DFT results

crystal; system; method; remark; result
polar orthorhombic (Pca21) ZrO₂ with Mg on 3.12% of the cation sites and Nb on 6.25% of the cation sites; zero stress, one Zr₂₉Nb₂MgO₆₄ special quasirandom structure (SQS); DFT (PBEsol); not checked against measurements; calculated band gap (counting any defect levels) 3.13 eV
Er-doped wurtzite GaN with Er on 33.3% of cation sites; stress-free, single Ga₃₂Er₁₆N₄₈ special quasirandom structure, lowest-barrier path found without constraints for polarization reversal in 48 formula units; HSE06 on r2SCAN+rVV10 geometries; 4f levels left out; calculated band gap (at the transition state) 2.69 eV
monolayer H-MoTe2 on a polar monolayer of CuInP2S6; √3×√3 on 1×1 cells, rotated by 30°, the polar layer strained to fit, the polar layer's dipole away from H-MoTe2, which lies on its side without the Cu; r2SCAN+rVV10; not checked against measurements; calculated band gap 0.61 eV
scandium- and fluorine-doped tetragonal HfO₂ (space group P42/nmc) with Sc on 3.12% of the cation sites and F on 1.56% of the anion sites; zero stress, one Hf₃₁ScO₆₃F special quasirandom structure (SQS); r2SCAN+rVV10; not checked against measurements; calculated band gap (counting any defect levels) 5.15 eV